Calculated properties

| formula | space group | system | method | remark | result |
|---|---|---|---|---|---|
| YFe4As2 | P42/mnm | (100) surface, 7.1 Å film | HISS | - | density of states N(E) averaged over approximately EF ± 0.2 eV 0.208 states/eV per atom; spin polarization around the Fermi energy -10.84 %; maximum site-projected spin moment 3.026 μB |
| vanadium tin selenide (VSn₂Se₆) | P3̄1m | 2D sheet, 2-layer-thick film | MS0 | doubtful: the cells may differ in a second way, such as a distortion that only some of them made, so their differences needn't come from the stated change | density of states N(E) averaged over approximately EF ± 0.2 eV 0.238 states/eV per atom |